## trigonal Pr₂O₂S(0001)/hexagonal MoSe₂(0001) interface
r2SCAN+rVV10 with HSE06 band edges results
remark: 4f levels left out
valence band discontinuity ΔEv (positive if higher in Pr₂O₂S): -0.496 eV
conduction band discontinuity ΔEc (positive if higher in Pr₂O₂S): 1.98 eV

## Ge0.875Sn0.125/Si0.90625Sn0.09375 on Si0.5Ge0.5(001)
HSE06 with spin–orbit coupling results
conduction band discontinuity ΔEc (positive if higher in Si₀.₉₀₆₂₅Sn₀.₀₉₃₇₅): -0.357 eV
valence band discontinuity ΔEv (positive if higher in Ge₀.₈₇₅Sn₀.₁₂₅): 0.903 eV
theoretical bandgap of Si₀.₉₀₆₂₅Sn₀.₀₉₃₇₅: 0.839 eV

## P-6m2 WC(10-10) on P-62m CaAgP(10-10)
r2SCAN+rVV10 results
d_min (film–substrate): 1.87 Å
dipole-induced potential shift at the interface: 2.04 eV

## Co6GaGe (P4/mmm), double counting: fixed, kelvin: 600
r2SCAN+DMFT at 600 K with a fixed double counting results
magnetic-ion PDOS normalized to the total DOS at the poorer DMFT gap edge (0 when the gap is absent or determined by a wide band): 0.00 %

## cubic KZnF₃(110) grown on tetragonal InGaP₂(100) [zincblende (110)]
r2SCAN+rVV10 results
work of separation (WoS): 0.930 J m-2
d_min (film–substrate): 1.87 Å
dipole-induced potential shift at the interface: -0.311 eV

## cubic ScPtSb(110) grown on cubic SrTiO₃(110)
r2SCAN+rVV10 results
work of separation (WoS): 1.51 J m-2
d_min (film–substrate): 1.97 Å
dipole-induced potential shift at the interface: 0.241 eV

## trigonal La₂O₂S(0001)/cubic GeTe(111) interface
r2SCAN+rVV10 with HSE06 band edges results
valence band discontinuity ΔEv (positive if higher in La₂O₂S): -2.77 eV
conduction band discontinuity ΔEc (positive if higher in La₂O₂S): 1.03 eV

## vertical MgI₂/ZrNCl heterostructure of monolayers
r2SCAN+rVV10 with HSE06 band edges results
remark: this method failed a lab check: barrier for holes
valence band discontinuity ΔEv (positive if higher in ZrNCl): -0.693 eV

## cubic Na₂S(111) grown on cubic Na₂Se(111)
r2SCAN+rVV10 results
work of separation (WoS): 0.693 J m-2
d_min (film–substrate): 2.78 Å
dipole-induced potential shift at the interface: -0.0707 eV

## GdSi/Si(001) interface
r2SCAN meta-GGA results
energy per unit interface area: 0.805 J m-2

## Fm-3m BaO(100) on P212121 BaSiO3(001)
r2SCAN+rVV10 results
work of separation (WoS): 0.506 J m-2
d_min (film–substrate): 2.66 Å
dipole-induced potential shift at the interface: -0.479 eV

## CsCl-type TbMg(100) grown on cubic BeS(100), coincidence cell 2
r2SCAN+rVV10 results
remark: this method failed a lab check: work of separation
work of separation (WoS): 2.15 J m-2

## Fm-3m BaS(100) on Pm-3m SrTiO3(100)
r2SCAN+rVV10 with HSE06 band edges results
valence band discontinuity ΔEv (positive if higher in BaS): 1.79 eV
conduction band discontinuity ΔEc (positive if higher in BaS): 1.52 eV

## Mg₂Ir₅GeB₂ (P4/mbm, no. 127)
r2SCAN meta-GGA results
atomic volume: 12.9 Å³ per atom

## fcc Cu(100) on rhombohedral LiNbO₃(112̄0), coincidence cell 2
r2SCAN+rVV10 with HSE06 band edges results
remark: this method failed a lab check: a barrier's change between two metals on one substrate
Schottky barrier Φn: 0.727 eV
Schottky barrier Φp: 4.31 eV

## face-centered cubic Rh(111) on cubic Cs₂SnCl₆(111)
r2SCAN+rVV10 with HSE06 band edges results
remark: this method failed a lab check: a barrier's change between two metals on one substrate
Schottky barrier Φn: 0.692 eV
Schottky barrier Φp: 3.23 eV